DFT-PBEsol predicts that ReFe$_{6}$Ge$_{6}$ (space group P6/mmm) has a density of states N(E) averaged over approximately E$_{F}$ ± 0.4 eV of 0.948 states/eV per atom, a near-E$_{F}$ spin polarization of -38.63 % and a maximum site-projected spin moment of 1.344 Bohr magnetons.

WC predicts that NiSiP$_{2}$ (space group P$\bar{4}$m2) (P$\bar{4}$m2-ordered) has a density of states N(E) averaged over approximately E$_{F}$ ± 0.4 eV of 0.406 states/eV per atom.

TM predicts that TiNi3Ge2 (space group P63/mmc) has a density of states N(E) averaged over approximately E$_{F}$ ± 0.4 eV of 0.710 states/eV per atom.

DFT (r2SCAN) gives Mn13Co2 (space group C2/m) (remark: doubtful) a density of states N(E) averaged over approximately E$_{F}$ ± 0.4 eV of 0.743 states/eV per atom, a near-E$_{F}$ spin polarization of -14.93 % and a maximum site-projected spin moment of 3.886 Bohr magnetons.

HSE12s gives CaPdGa (space group P21/c) a density of states N(E) averaged over approximately E$_{F}$ ± 0.4 eV of 0.324 states/eV per atom.

DFT (r2SCAN) gives Nb4TiC3 (space group P63/mmc) (at 16 GPa) a density of states N(E) averaged over approximately E$_{F}$ ± 0.4 eV of 0.609 states/eV per atom.

GAM predicts that SrCaCoMoO6 (space group P42/m) has a density of states N(E) averaged over approximately E$_{F}$ ± 0.4 eV of 0.314 states/eV per atom, a near-E$_{F}$ spin polarization of -99.24 % and a maximum site-projected spin moment of 2.645 Bohr magnetons.

DFT (r2SCAN) gives V6Cr2Mo3In (space group Immm) (at 12 GPa) a density of states N(E) averaged over approximately E$_{F}$ ± 0.4 eV of 0.729 states/eV per atom.